crystal  symmetry  case  functional  calculated band-gap energy [eV]
Sn3SiO8  R-3, #148  under biaxial strain of +2.4% in the (0001) plane  revPBE  1.06